Calculated properties

According to HSE06 hybrid DFT, N$_{\mathrm{i}}$ diffusion in theta-alumina (path: the lowest for long-range travel along one line, charge -3) (remark: a rival form or path lies close; not checked against measurements) has an activation volume for migration (positive when the barrier increases with pressure) of -4.5 Å^3, a rate of change of the diffusion barrier with equibiaxial tensile strain in the (001) plane of 118 meV/% and a slope of the hopping barrier versus tensile strain for uniaxial loading along [100] of 147 meV/%.